First-principles data

compound  space group  method  result
ZrCuGa  No. 194  DFT-r2SCAN  L* 77; a* (CIELAB colour) 2; CIELAB yellow-blue coordinate b* 3; CIELAB chroma 4
Fe2Co  No. 123  DFT-r2SCAN  electric field gradient (EFG) V_zz at cobalt nuclei -0.30 ×10²¹ V/m²; (V_xx − V_yy)/V_zz at the Co site 0.00; abs(C_Q) for Co 3.04 MHz; highest pure quadrupole resonance frequency of cobalt 0.652 MHz
C13H18O2S5  No. 15  r2SCAN+rVV10  mean atoms-in-molecules (AIM) basin volume for C 8.9 Å3; mean atoms-in-molecules (AIM) basin volume for H 6.7 Å3; mean atoms-in-molecules (AIM) basin volume for O 17.5 Å3; mean atoms-in-molecules (AIM) basin volume for S 25.7 Å3
La4Sn2O  I4/mmm  DFT-r2SCAN  closest La–O contact distance 2.43 Å; closest La–Sn contact distance 3.32 Å
Rb3Pb2NpS6  No. 12  DFT-HSE06  calculated energy gap 1.43 eV
Rb2Ce2TiSe6  C2/m  DFT-HSE06  calculated E_g (direct) 2.12 eV
Nb3V2Ru  No. 65  DFT-r2SCAN  4d orbital population per Nb atom (occupied states) 4.3; occupied Nb 4d band centre relative to E_F -2.17 eV; 3d orbital population per V atom (occupied states) 3.9; occupied V 3d band centre relative to E_F -1.31 eV; 4d orbital population per Ru atom (occupied states) 7.2; occupied Ru 4d band centre relative to E_F -3.08 eV
BaTeSe3  P21/m  r2SCAN+rVV10  Bader partial charge averaged over Ba sites 1.50 e; Bader partial charge averaged over Te sites 0.73 e; Bader partial charge averaged over Se sites -0.75 e
Cs2AgCo3F12  C2/m  r2SCAN+U  formation energy -2.33 eV atom⁻¹
FePd6In  P4/mmm  DFT-r2SCAN  electric field gradient (EFG) V_zz at iron nuclei -0.19 ×10²¹ V/m²; (V_xx − V_yy)/V_zz at the Fe site 0.00; electric field gradient (EFG) V_zz at indium nuclei 0.67 ×10²¹ V/m²; (V_xx − V_yy)/V_zz at the In site 0.00; abs(C_Q) for In 12.6 MHz; highest pure quadrupole resonance frequency of indium 2.10 MHz
Y5Fe2Au  I4/mcm  DFT-r2SCAN  volume per atom 24.8 Å^3/atom
USe2Br  No. 63  r2SCAN+rVV10  6d orbital population per U atom (occupied states) 2.6; 5f orbital population per U atom (occupied states) 2.8; occupied U 5f band centre relative to E_F -1.14 eV; 4p orbital population per Se atom (occupied states) 4.2; occupied Se 4p band centre relative to E_F -2.23 eV; 4p orbital population per Br atom (occupied states) 5.1